Simulation summary

compound  system  method  remark  result
the gas-phase reaction SiH2(NHtBu)2 + H2O → SiH2(NHtBu)(OH) + tBuNH2  -  CCSD(T)//PBE0-D3(BJ)  not checked against measurements  reaction enthalpy at 298 K -41.1 kJ/mol
the gas-phase reaction Te(OEt)2 → Te(OH)(OEt) + C2H4  -  ωB97M(2)//PBE0-D3(BJ)  not checked against measurements  reaction enthalpy at 298 K 66.2 kJ/mol
gas-phase reaction ZnH(OMe) → Zn + MeOH  -  r2SCAN-D4//PBE0-D3(BJ)  not checked against measurements  reaction enthalpy at 298 K 43.0 kJ/mol
gas-phase reaction SiEt4 + HF → SiEt3F + C2H6  -  PBE0-D3(BJ)  -  reaction enthalpy at 298 K -143.1 kJ/mol; reaction entropy at 298 K and 1 bar 23 J/(mol K)
gas-phase reaction Al(iPr-amd)Cl2 → Al(CH3)Cl2 + CH3CH(CH3)NCNCH(CH3)CH3  iPr-amd: N,N'-diisopropylacetamidinate  CCSD(T)//PBE0-D3(BJ)  not checked against measurements  reaction enthalpy at 298 K 287.5 kJ/mol
gas-phase reaction MoF5 → MoF4 + F  -  CCSD(T)//PBE0-D3(BJ)  -  reaction enthalpy at 298 K 384.4 kJ/mol
gas-phase reaction SeHI → Se + HI  -  ωB97M-V//PBE0-D3(BJ)  not checked against measurements; spin-orbit coupling is treated only roughly  reaction enthalpy at 298 K 181.9 kJ/mol; Gibbs energy of reaction at 298 K and 1 bar 152 kJ/mol; Gibbs energy of reaction at 500 K and 1 bar 131 kJ/mol; Gibbs energy of reaction at 700 K and 1 bar 111 kJ/mol
metathesis reaction Ti(CH₃)Cl₃ + AlH₃ → TiH(CH₃)Cl₂ + AlH₂Cl in the gas phase  -  PBE0-D3(BJ)//ωB97X-D3(BJ)  not checked against measurements  reaction enthalpy at 298 K 30.4 kJ/mol